First-principles data

[r2SCAN] Ni6CoCr (No. 38): Bader volume averaged over Cr sites = 9.6 Å^3, Bader volume averaged over Co sites = 10.8 Å^3, Bader volume averaged over Ni sites = 11.0 Å^3
[r²SCAN+rVV10] Np2ScK3Te6 (No. 12): Bader volume averaged over K sites = 22.3 Å^3, Bader volume averaged over Sc sites = 12.4 Å^3, Bader volume averaged over Np sites = 23.9 Å^3, Bader volume averaged over Te sites = 49.3 Å^3
[r²SCAN+rVV10] C10H8Br2CdCl2N2 (No. 14): Bader volume averaged over N sites = 13.8 Å^3, Bader volume averaged over H sites = 6.1 Å^3, Bader volume averaged over Cd sites = 16.2 Å^3, Bader volume averaged over C sites = 10.4 Å^3, Bader volume averaged over Br sites = 35.5 Å^3, Bader volume averaged over Cl sites = 31.6 Å^3
[r2SCAN] KSrAsO4 (P212121): Bader volume averaged over K sites = 18.2 Å^3, Bader volume averaged over Sr sites = 16.8 Å^3, Bader volume averaged over As sites = 7.6 Å^3, Bader volume averaged over O sites = 16.1 Å^3
[r2SCAN] Zr2TaIn (P4/mmm): Bader volume averaged over Zr sites = 17.2 Å^3, Bader volume averaged over Ta sites = 24.7 Å^3, Bader volume averaged over In sites = 26.2 Å^3
[r2SCAN] GaPt2Mg2 (No. 15): Bader volume averaged over Mg sites = 6.2 Å^3, Bader volume averaged over Pt sites = 29.1 Å^3, Bader volume averaged over Ga sites = 17.0 Å^3
[r2SCAN] In2ZnY2 (No. 12): Bader volume averaged over Y sites = 18.5 Å^3, Bader volume averaged over Zn sites = 22.1 Å^3, Bader volume averaged over In sites = 32.3 Å^3
[r²SCAN+rVV10] C20H22N2O10 (No. 2): Bader volume averaged over C sites = 8.7 Å^3, Bader volume averaged over H sites = 4.0 Å^3, Bader volume averaged over O sites = 17.2 Å^3, Bader volume averaged over N sites = 13.5 Å^3
[r2SCAN] ZnCa3Ge3 (No. 12): Bader volume averaged over Ca sites = 14.9 Å^3, Bader volume averaged over Zn sites = 19.2 Å^3, Bader volume averaged over Ge sites = 32.0 Å^3
[r2SCAN] CrKP2S7 (No. 5): Bader volume averaged over K sites = 23.3 Å^3, Bader volume averaged over Cr sites = 9.9 Å^3, Bader volume averaged over P sites = 10.3 Å^3, Bader volume averaged over S sites = 29.7 Å^3
[r²SCAN+U+rVV10] Cu2Ag2Cl7 (No. 2): Bader volume averaged over Ag sites = 18.8 Å^3, Bader volume averaged over Cu sites = 11.9 Å^3, Bader volume averaged over Cl sites = 27.8 Å^3
[r2SCAN] AuPd2Ba2 (No. 12): Bader volume averaged over Ba sites = 28.2 Å^3, Bader volume averaged over Pd sites = 29.6 Å^3, Bader volume averaged over Au sites = 29.2 Å^3
[r2SCAN] AlW3 (No. 65): Bader volume averaged over W sites = 17.8 Å^3, Bader volume averaged over Al sites = 8.8 Å^3
[r2SCAN] WAs2 (No. 36): Bader volume averaged over W sites = 15.3 Å^3, Bader volume averaged over As sites = 18.0 Å^3
[r²SCAN+rVV10] C14H16O5 (No. 2): Bader volume averaged over C sites = 8.8 Å^3, Bader volume averaged over H sites = 5.8 Å^3, Bader volume averaged over O sites = 15.6 Å^3
[r2SCAN] Zr (No. 194): Bader volume averaged over Zr sites = 23.4 Å^3
[r2SCAN] ZrPd15In4 (P4/mmm): Bader volume averaged over Zr sites = 12.3 Å^3, Bader volume averaged over Pd sites = 16.6 Å^3, Bader volume averaged over In sites = 14.7 Å^3
[r2SCAN] Al4Ga3Mo2 (No. 12): Bader volume averaged over Mo sites = 21.5 Å^3, Bader volume averaged over Ga sites = 16.3 Å^3, Bader volume averaged over Al sites = 10.9 Å^3
[r2SCAN] AlZnSr (No. 12): Bader volume averaged over Sr sites = 20.4 Å^3, Bader volume averaged over Zn sites = 27.3 Å^3, Bader volume averaged over Al sites = 25.5 Å^3
[r²SCAN+rVV10] NpNa2Cs2Te4 (No. 12): Bader volume averaged over Cs sites = 41.6 Å^3, Bader volume averaged over Na sites = 10.1 Å^3, Bader volume averaged over Np sites = 23.4 Å^3, Bader volume averaged over Te sites = 53.9 Å^3
[r2SCAN] SnRh2Y (No. 194): Bader volume averaged over Y sites = 14.8 Å^3, Bader volume averaged over Rh sites = 21.1 Å^3, Bader volume averaged over Sn sites = 20.4 Å^3
[r2SCAN] OsY3 (No. 62): Bader volume averaged over Y sites = 21.8 Å^3, Bader volume averaged over Os sites = 41.9 Å^3
[r2SCAN] AuCo4Ta (No. 216): Bader volume averaged over Ta sites = 13.6 Å^3, Bader volume averaged over Co sites = 11.2 Å^3, Bader volume averaged over Au sites = 18.3 Å^3
[r2SCAN] InZnZr3 (No. 11): Bader volume averaged over Zr sites = 19.1 Å^3, Bader volume averaged over Zn sites = 20.7 Å^3, Bader volume averaged over In sites = 26.8 Å^3
[r2SCAN] Ag4SeF (No. 11): Bader volume averaged over Ag sites = 18.6 Å^3, Bader volume averaged over Se sites = 26.1 Å^3, Bader volume averaged over F sites = 13.8 Å^3
[r²SCAN+rVV10] Ba3Nb2S9 (P21/c): Bader volume averaged over Ba sites = 26.4 Å^3, Bader volume averaged over Nb sites = 12.2 Å^3, Bader volume averaged over S sites = 27.8 Å^3
[r²SCAN+U] MoWFe2Sr4O12 (No. 2): Bader volume averaged over Sr sites = 15.7 Å^3, Bader volume averaged over Fe sites = 7.5 Å^3, Bader volume averaged over W sites = 8.4 Å^3, Bader volume averaged over Mo sites = 9.8 Å^3, Bader volume averaged over O sites = 12.7 Å^3
[r2SCAN] AuPd4Te (No. 65): Bader volume averaged over Pd sites = 15.8 Å^3, Bader volume averaged over Au sites = 17.8 Å^3, Bader volume averaged over Te sites = 18.9 Å^3
[r2SCAN] Ir4Zn2GaGe (P4/mmm): Bader volume averaged over Ir sites = 17.5 Å^3, Bader volume averaged over Zn sites = 9.3 Å^3, Bader volume averaged over Ga sites = 9.8 Å^3, Bader volume averaged over Ge sites = 10.9 Å^3
[r2SCAN] PdRh2Hf3 (No. 123): Bader volume averaged over Hf sites = 13.6 Å^3, Bader volume averaged over Rh sites = 21.3 Å^3, Bader volume averaged over Pd sites = 21.6 Å^3
[r²SCAN+rVV10] C11H14N2O4S (P21): Bader volume averaged over C sites = 9.9 Å^3, Bader volume averaged over H sites = 5.7 Å^3, Bader volume averaged over O sites = 17.2 Å^3, Bader volume averaged over N sites = 14.1 Å^3, Bader volume averaged over S sites = 5.6 Å^3
[r2SCAN] AlGaSc (No. 194): Bader volume averaged over Sc sites = 12.1 Å^3, Bader volume averaged over Ga sites = 26.9 Å^3, Bader volume averaged over Al sites = 14.1 Å^3